DFT results

When an unsupported (001) nanosheet comprising 6 cationic layers of t-HfO2 (P42/nmc) (top and bottom surfaces each with 2 NH3 added per 25 Å², Miller indices of the 3.6 × 3.6 × 5.2 Å cell) is calculated with r2SCAN+rVV10 (remark: not checked against measurements; it may have no barrier to the lower form; only metastable), the interlayer relaxation between cation layers 1 and 2 relative to the bulk (numbered from the surface, averaged over both faces) is 0.4 %, the interlayer relaxation between cation layers 2 and 3 relative to the bulk (numbered from the surface, averaged over both faces) is 0.6 % and the interlayer relaxation between cation layers 3 and 4 relative to the bulk (numbered from the surface, averaged over both faces) is 0.4 %.

We ran r2SCAN+rVV10 on a slab model of the antipolar orthorhombic Pbca Hf0.5Zr0.5O2 (100) surface (free-standing, 6 cation layers) (clean (1×2) surface unit cell, Hf planes alternating with Zr planes, indexed to a 10.0 × 5.2 × 5.1 Å bulk cell) (remark: this method missed its lab check) and found that its interlayer relaxation between cation layers 1 and 2 relative to the bulk (numbered from the surface, averaged over both faces) is -2.2 %, its interlayer relaxation between cation layers 2 and 3 relative to the bulk (numbered from the surface, averaged over both faces) is 0.2 % and its interlayer relaxation between cation layers 3 and 4 relative to the bulk (numbered from the surface, averaged over both faces) is -0.3 %.